r2SCAN+rVV10 run on SnZnO2 [P4mm] finished: mean electron mass = 0.52 m_e
GFN1-xTB (tight binding) run on ordered NbS1.5Se0.5 [P3m1] finished: lowest optical phonon at the zone centre (negative if imaginary) = -46.94 cm⁻¹